First-principles data

[r²SCAN] Co28Al (I-43m, No. 217), dilute W dopant: W solution energy E_sol = 0.26 eV, solution energy of W at the solubility limit = 0.26 eV, change in supercell volume due to one W atom = 1.4 Å3
[r²SCAN] ScHf4N5 (R-3m, No. 166), dilute W dopant: W solution energy E_sol = 1.56 eV, solution energy of W at the solubility limit = 1.56 eV, change in supercell volume due to one W atom = -3.1 Å3
[r²SCAN] Ti5Si4 (Pnma), dilute W solute: W solution energy E_sol = -0.53 eV, solution energy of W at the solubility limit = -0.21 eV, change in supercell volume due to one W atom = -2.5 Å3
[r²SCAN] Zr4BN3 (Pm-3m, No. 221), dilute W dopant: W solution energy E_sol = 2.68 eV, solution energy of W at the solubility limit = 2.70 eV, change in supercell volume due to one W atom = -5.9 Å3